With LDA, we obtain for rhombohedral ordered CdS0.25Se0.25Te0.5 (space group R3m) (+4.5% biaxial strain in the (0001) plane) (remark: doubtful: the gap is so narrow that the bands may be crossed or inverted) a calculated minimum direct energy gap of 0.118 eV.

Calculations on MgSiN2 (space group P-6m2) with PBE+D3(BJ) yield a ρ of 2.588 g/cm3, a mean distance to the closest neighbouring atom of 1.860 Å, a lattice parameter along the a axis of 3.221 Å, a c lattice constant of 5.741 Å and an average distance from the Mg site to its 3 nearest neighbors of 1.860 Å. Measurements on MgSiN2 (Pna21) find a density of 3140 kg/m³ (ceramic, 300 K).